Computed values

Task: estimate the PET-OMat-S (machine-learned potential) result for the (100) surface of NbGeSb (space group P4/nmm) (5.5 Å film).
Answer: surface formation energy 1.41 J/m²

Q: What does optB88-vdW give for rock salt TlBr (001) (6.8 Å film)?
A: The surface formation energy is 0.18 J/m².

Task: estimate the LDA result for the (11-20) surface of ScGaN2 (space group R-3m) (9.3 Å film).
Answer: surface formation energy 2.47 J/m²

Task: estimate the vdW-DF-cx result for KCaCO3F (11-20) (space group P-6m2, #187) (10.3 Å film).
Answer: surface formation energy 0.63 J/m²

Q: What does LAK give for gamma-P3N5 (100) (5.2 Å film) (remark: doubtful: it includes the strain energy of another functional's geometry)?
A: The surface formation energy is 1.94 J/m².

Task: estimate the optB88-vdW result for Si2CGe (100) (space group P-4m2, #115) (12.2 Å film) (remark: doubtful: it includes the strain energy of another functional's geometry).
Answer: surface formation energy 0.76 J/m²

Q: What does GGA-PBE give for the (11-20) surface of cesium platinum carbide Cs2PtC2 (space group P-3m1, #164) (5.8 Å film)?
A: The surface formation energy is 0.15 J/m².

Q: What does GGA-PBE give for the (100) surface of Pd-Ni compound PdNi5 (space group C2/m, #12) (6.2 Å film)?
A: The surface formation energy is 2.01 J/m².

Q: What does r²SCAN give for the (010) surface of tungsten titanium oxide WTiO4 (space group Cmmm, #65) (6.9 Å film)?
A: The surface formation energy is 0.95 J/m².

Task: estimate the GGA-PBEsol result for the (0001) surface of ReRu3 (space group P63/mmc) (8.6 Å film).
Answer: surface formation energy 3.15 J/m²

Q: What does vdW-DF-C09 give for the (001) surface of Ni3In2Bi2 (space group C2/m) (10.2 Å film)?
A: The surface formation energy is 1.14 J/m².

Q: What does GGA-PBEsol give for Co (001) (space group Fm-3m, #225) (12.1 Å film)?
A: The surface formation energy is 2.98 J/m².
When Co (Fm-3m) is measured, the mean surface energy is 2.282 J/m² (high temperature, near melting point).

Task: estimate the GGA-PBE result for L12 Au3Li (111) (9.2 Å film) (remark: doubtful: it includes the strain energy of another functional's geometry).
Answer: surface formation energy 0.80 J/m²

Task: estimate the PET-MAD-S 1.6 (machine-learned potential) result for the (100) surface of lead cadmium sulfide PbCd2S3 (space group Imm2, #44) (4.2 Å film).
Answer: surface formation energy 0.28 J/m²

Task: estimate the r2SCAN+D4 result for CuPt-ordered InGaSb2 (11-20) (8.9 Å film) (remark: doubtful: it includes the strain energy of another functional's geometry).
Answer: surface formation energy 0.54 J/m²

Task: estimate the RPBE result for wolframite-type ScTaO4 (001) (7.7 Å film) (remark: doubtful: it includes the strain energy of another functional's geometry).
Answer: surface formation energy 1.19 J/m²

Q: What does PW91 give for the (010) surface of barium lanthanum niobium oxide Ba2LaNbO6 (space group C2/m, #12) (6.1 Å film) (remark: doubtful: it includes the strain energy of another functional's geometry)?
A: The surface formation energy is 0.85 J/m².

Q: What does BLYP give for the (001) surface of BiAsO4 (space group I41/a) (5.8 Å film) (remark: doubtful: it includes the strain energy of another functional's geometry)?
A: The surface formation energy is 0.27 J/m².

Q: What does LDA give for Zn2SSe (11-20) (space group R3m, #160) (7.8 Å film)?
A: The surface formation energy is 0.56 J/m².

Q: What does PET-MAD-S 1.6 (machine-learned potential) give for the (001) surface of Ti3Sn (space group Cmcm) (9.4 Å film)?
A: The surface formation energy is 1.69 J/m².

Task: estimate the GGA-PBE result for the (10-10) surface of Ti2CN (space group P-3m1) (5.2 Å film).
Answer: surface formation energy 2.30 J/m²

Q: What does LDA give for the (101) surface of Pd-Pb compound PdPb2 (space group I4/mcm, #140) (6.7 Å film)?
A: The surface formation energy is 0.83 J/m².

Task: estimate the LDA result for the (100) surface of calcium palladium germanide CaPd2Ge2 (space group I4/mmm, #139) (8.5 Å film) (remark: doubtful: it includes the strain energy of another functional's geometry).
Answer: surface formation energy 1.20 J/m²

Task: estimate the GGA-PBEsol result for the (001) surface of Mn2Fe3 (space group C2/m) (13.3 Å film).
Answer: surface formation energy 3.07 J/m²